{"compound": "Zr3FeAl3Si2", "space_group": "P-62m", "system": "(10-10) surface, 5.7 Å film", "method": "r2SCAN", "average nearest-neighbor distance [Å]": 2.534, "film thickness (nucleus to nucleus) [Å]": 4.302, "shortest interatomic distance [Å]": 2.483}
{"compound": "MgBrAt", "space_group": "C2/m", "system": "atomically thin sheet, 1 ML", "method": "PBEsol", "electron affinity [eV]": 2.8}
{"compound": "Zr2Ta2Rh", "space_group": "I4/mmm", "system": "(101)-oriented surface, 13.0 Å thick film", "method": "r2SCAN", "average nearest-neighbor distance [Å]": 2.722, "film thickness (nucleus to nucleus) [Å]": 12.08, "shortest interatomic distance [Å]": 2.576}
{"compound": "AgSn2Bi", "space_group": "P21/m", "method": "r2SCAN", "DOS near EF (about ±0.4 eV) [states/eV per atom]": 0.431}
{"compound": "palladium (Pd)", "system": "substitutional Ti dopant, site fraction 1/27", "method": "PBEsol", "DOS near EF (about ±0.4 eV) [states/eV per atom]": 1.419}
{"compound": "Ba2TaN3", "space_group": "C2/c", "method": "HSE06", "volume per atom [Å³ per atom]": 20}
{"compound": "Fe3Co2Ni", "space_group": "P4mm", "system": "(110)-oriented surface, 6.9 Å thick film", "method": "HSE06", "calculated bandgap [eV]": 0.0}
{"compound": "NbW2", "space_group": "P-3m1", "system": "(10-10)-oriented surface, 15.6 Å thick film", "method": "r2SCAN+SOC", "remark": "doubtful: it includes the strain energy of another functional's geometry", "surface energy γ [J/m^2]": 3.5}
{"compound": "Si2S3Se", "space_group": "Cm", "system": "As on the S site (site 2 of 3), site fraction 1/24", "method": "evGW0@r2SCAN", "calculated largest gap near EF [eV]": 2.491, "calculated energy of the lowest unoccupied state relative to the highest occupied state [eV]": 2.491}
{"compound": "Pt2Sn5", "system": "thin (10-11)-oriented layer, around 8 Å in thickness", "method": "r2SCAN", "WF [eV]": 4.3}
{"compound": "BaCo2F6", "space_group": "P-31m", "method": "HSEsol", "calculated largest gap near EF [eV]": 4.834, "calculated energy of the lowest unoccupied state relative to the highest occupied state [eV]": 4.834, "largest single-site spin moment (m_max) [Bohr magnetons]": 2.725}
{"compound": "Pb5SSe3Te", "space_group": "I4mm", "system": "(100) surface, 4.3 Å film", "method": "r2SCAN", "electron affinity [eV]": 3.2}
{"compound": "Cs4KH5", "system": "thin (11-20)-oriented layer, ~9 Å thick, indexed on the ordered crystal's axes", "method": "r2SCAN", "IP [eV]": 3.1}
{"compound": "MgZr4Cu", "space_group": "P4/mmm", "method": "MACE-MPA-0 (machine-learned potential)", "lowest q = 0 optical phonon frequency ν_opt (minus sign if imaginary) [cm-1]": 67.40}
{"compound": "CoPd2", "space_group": "C2/m", "system": "(100) surface, 9.7 Å film", "method": "HSE06", "remark": "doubtful: it includes the strain energy of another functional's geometry", "surface energy γ [J/m^2]": 1.6}
{"compound": "In2PSb", "system": "(110) film, about 9 Å thick, with As for the outermost P", "method": "HISS", "electron affinity [eV]": 3.7}
{"compound": "PuBi", "space_group": "Fm-3m", "method": "BEEF-vdW", "remark": "not the ground state", "volume per atom [Å³ per atom]": 35}
{"compound": "Pt2GaSi", "space_group": "P21/m", "system": "(001) surface, 12.5 Å film", "method": "WC", "calculated bandgap [eV]": 0.0}
{"compound": "AgSnBi", "space_group": "F-43m", "method": "HSE06", "DOS near EF (about ±0.4 eV) [states/eV per atom]": 0.312}
{"compound": "CuHg2BSe4", "space_group": "I-4", "system": "Cd substituting for Cu, 1 in 5", "method": "HSE06", "calculated largest gap near EF [eV]": 0.635, "calculated energy of the lowest unoccupied state relative to the highest occupied state [eV]": 0.000}
{"compound": "Cd2Zn4S3Se3", "space_group": "Pmm2", "system": "As on the Se site (site 2 of 3), site fraction 1/6", "method": "optPBE-vdW", "substitutional energy [eV]": 1.9}
{"compound": "Ba3CaNi", "space_group": "R-3m", "system": "Fe on the Ni site, site fraction 1/7", "method": "PBEsol", "unit-cell parameter a [Å]": 8.561, "unit cell dimension c [Å]": 10.46, "average nearest-neighbor distance at the 6-coordinate dopant site [Å]": 3.055, "lattice volume change on a per-atom basis [%]": 0.244}
{"compound": "nickel disilicide (NiSi2)", "space_group": "Fm-3m", "system": "Re on the Si site, site fraction 1/32", "method": "AM05", "remark": "doubtful: it includes the strain energy of another functional's geometry", "substitutional energy [eV]": 1.1}
{"compound": "Mg3Y3Pd2Au", "system": "thin (10-10)-oriented layer, approximately 13 Å thick, indexed in the ordered unit cell, with Sc on the outermost Y sites", "method": "LDA", "WF [eV]": 3.5}
{"compound": "IrCo2NiGa4", "space_group": "R-3m", "system": "(11-20) surface, 4.1 Å film", "method": "r2SCAN", "total magnetic moment per atom [μB per atom]": 0.4}
{"compound": "Zr3NbC2N2", "space_group": "R-3m", "method": "r2SCAN", "unit-cell parameter a [Å]": 3.248, "unit cell dimension c [Å]": 31.77, "ρ [g/cm³]": 7.183, "average nearest-neighbor distance [Å]": 2.280, "shortest interatomic distance [Å]": 2.269}
{"compound": "Co3Ni2O8", "space_group": "C2/m", "system": "neutral vacancy on the O sublattice (next to 3 Co), simulation box of 26 atoms", "method": "HSE06", "net spin magnetic moment per cell [Bohr magnetons]": 8, "largest single-site spin moment (m_max) [Bohr magnetons]": 1.835}
{"compound": "InGaAl2S6", "space_group": "C2/c", "method": "r2SCAN+rVV10", "calculated largest gap near EF [eV]": 1.773, "calculated energy of the lowest unoccupied state relative to the highest occupied state [eV]": 1.773}
{"compound": "six-layer hexagonal barium ruthenate", "system": "As on the O site (site 1 of 2), site fraction 1/18", "method": "r2SCAN", "DOS near EF (about ±0.4 eV) [states/eV per atom]": 0.643}
{"compound": "Bi2Sb2Ga2Te9", "system": "atomically thin sheet", "method": "LDA", "IP [eV]": 5.3}
{"compound": "Cd2Zn3S4Se", "space_group": "Imm2", "system": "(010)-oriented surface, 7.9 Å thick film", "method": "HISS", "calculated bandgap [eV]": 2.9}
{"compound": "La4SeS3", "space_group": "Pm-3m", "method": "PET-OMat-S (machine-learned potential)", "volume per atom [Å³ per atom]": 26}